formula & space group & case & functional & remark & result \\
\hline
MnFe$_{3}$N$_{4}$ & #215 & - & r2SCAN & - & formation enthalpy -0.22 eV per atom \\
Zr$_{5}$MnAl$_{3}$ & #193 & - & r2SCAN & - & net spin moment 0.00 μ_B/atom \\
Zr$_{5}$Ge$_{3}$Te & #41 & - & r2SCAN & - & formation enthalpy -0.91 eV per atom \\
Na2LiCuTe2 & P-4m2 & - & HSEsol & - & cell volume per atom 22.9 Å^3/atom \\
ZrCrSi & #129 & - & r2SCAN & - & G 87 GPa; modulus of elasticity 214 GPa \\
Ac$_{3}$AgSiSe$_{7}$ & #173 & - & r2SCAN+rVV10 & - & minimum energy separation to the next conduction band for states near the CBM 0.43 eV; smallest principal value of the conduction-band effective mass tensor 0.53 m_e; effective electron mass m$_{n}$* in the direction of largest mass 1.24 m_e; abs(E$_{c}$↑ − E$_{c}$↓) 0.00 eV; splitting between the lowest and next conduction bands at the conduction band minimum 0.66 eV; minimum splitting between the top two valence bands near the VBM 0.00 eV \\
NaNd$_{2}$FeO$_{6}$ & #14 & element: O & r2SCAN+U & - & formation energy of a surface O vacancy 0.10 eV \\
Ti$_{2}$Fe$_{4}$AlSb & #123 & - & BEEF-vdW & - & net spin moment 0.00 μ_B/atom \\
Sr$_{5}$Pt$_{2}$Ag$_{2}$Sb$_{4}$Cl$_{2}$ & #166 & - & r2SCAN & - & cell volume per atom 28.0 Å^3/atom \\
MgMoTeO$_{6}$ (magnesium telluromolybdate) & #18 & - & DD-r2SCANH with spin-orbit coupling & - & DD-r²SCANH direct–fundamental gap difference E$_{g}$,dir − E$_{g}$ 0.10 eV \\
FeGa3 & P42/mnm & (111) surface, no spin & r2SCAN & - & surface energy γ 1.39 J m-2 \\
LaNb$_{3}$O$_{6}$ & #182 & - & r2SCAN, with faces that a learned potential relaxed and DFT didn't & - & energy of formation of a 5 nm nanocrystal based on surface slabs optimised with an ML potential instead of DFT -2.775 eV per atom \\
(10$\bar{1}$1)-oriented Si$_{3}$TeO$_{9}$ surface & #176 & - & r2SCAN & may be polar & surface energy γ 1.31 J m-2 \\
(011)-oriented Rb$_{3}$VTeSe$_{3}$ surface & #62 & slab: large & the study of adsorption in HSE06 (starting from r2SCAN+rVV10's structures) & - & HSE06 adsorption energy of H 0.00 eV \\
spinel CdIn2Se4 & Fd-3m & - & r2SCAN & - & G 19 GPa; modulus of elasticity 52 GPa \\
K$_{2}$MgS$_{2}$ & #72 & - & r2SCAN+rVV10 & - & cell volume per atom 27.1 Å^3/atom \\
Ag$_{2}$Au$_{4}$In$_{3}$Ga$_{3}$O$_{12}$ & #12 & - & HSE06 & - & calculated band gap 1.31 eV \\
SiTe$_{2}$ (silicon ditelluride) & #142 & non-spin-polarized & r2SCAN+rVV10 & - & formation enthalpy -0.07 eV per atom \\
Cu2InAlTe4 & I-4 & - & r2SCAN+rVV10 & - & calculated density 5.70 g/cc; E$_{compound}$ − E$_{competing}$ phases 3 meV atom⁻¹; cohesion energy 3.45 eV per atom \\
BeMnHfO4 & No. 62 & (100) slab & r2SCAN+U & - & surface energy γ 0.65 J m-2 \\
MgTiV2O8 & C2/m & - & HSE06 & - & net spin moment 0.00 μ_B/atom \\
Cs$_{2}$ZrSnTe$_{4}$ & #13 & - & DD-r2SCANH with spin-orbit coupling & - & DD-r²SCANH direct–fundamental gap difference E$_{g}$,dir − E$_{g}$ 0.04 eV \\
YScN2 & Pna21 & - & r2SCAN & - & formation enthalpy -1.91 eV per atom \\
BSe (boron monoselenide) & #160 & - & r2SCAN+rVV10 & - & G 40 GPa; modulus of elasticity 95 GPa \\
PbSn3Nb4O12F4 & P1 & - & r2SCAN+rVV10 & - & formation enthalpy -2.60 eV per atom \\
LiRu$_{2}$O$_{4}$ & #62 & - & r2SCAN & the magnetic order is undecided & net spin moment 0.00 μ_B/atom \\
MgAl$_{2}$SiN$_{4}$ & #7 & - & r2SCAN & - & calculated density 3.21 g/cc; E$_{compound}$ − E$_{competing}$ phases 27 meV atom⁻¹; cohesion energy 5.56 eV per atom \\
HfAuAl & #216 & - & r2SCAN & - & net spin moment 0.00 μ_B/atom \\
KLi2SbTe4 & I-42m & - & HSE06 & - & calculated smallest valence-to-conduction band separation at the same k-point 0.82 eV; calculated E$_{g}$^SOC 0.81 eV \\
La$_{3}$Lu$_{2}$Al$_{3}$O$_{12}$ & #230 & - & HSE06 & - & net spin moment 0.00 μ_B/atom \\
Ba$_{3}$ScRuAsO$_{4}$ & #129 & element: H & r2SCAN+rVV10 & - & mean hydrogen binding energy at interstitial sites 0.22 eV; ΔV/V$_{0}$ on H insertion 6.6 %; incorporated H content x (atoms/f.u.) 2 \\
BaNb$_{2}$O$_{6}$ (barium metaniobate) & #55 & (010)-oriented surface & r2SCAN & - & ionization energy 5.68 eV \\